compound  symmetry  method  formation energy [eV per atom]
Ta3Nb2Ru5  P2/m  PBE  -0.33